Computed values

Within hybrid DFT (HSE06), the N_{O}–N_{O} center in zircon (ZrSiO4) (charge +1, spin 1/2, about C1 symmetry, nucleus: O with 1 Si at 1.62 Å and 2 Zr at 2.09 to 2.42 Å, 2.64 Å from the atom with the most spin) (remark: a lower, rearranged state exists) is found to have an oxygen-17 hyperfine interaction tensor eigenvalue closest to zero of 5.40 MHz, a ¹⁷O A-tensor eigenvalue of intermediate magnitude of 5.57 MHz, a largest-magnitude principal value of the ¹⁷O hyperfine tensor of -9.02 MHz and a core correction A1c to the ¹⁷O Fermi-contact hyperfine coupling of 3.62 MHz.